Calculated properties

Calculations on UMnBa2O6 [Fm-3m] (transition: Curie) with r2SCAN+U fit to orders, Monte Carlo yield a Curie temperature T_C by total-energy mapping of 46 K. Measurements on it find a Curie temperature of 55 K.
Calculations on Fe4MnLiO8 [C2/m] (transition: Curie) with r2SCAN+U fit to orders, Monte Carlo yield a Curie temperature T_C by total-energy mapping of 735 K.
With r2SCAN+U+rVV10 fit to orders, Monte Carlo, we obtain for jacobsite (Fe2MnO4) (transition: Curie) a Curie temperature T_C by total-energy mapping of 552 K. Experimentally, it has a Curie temperature of 573 K (spinel, about 20% inverse).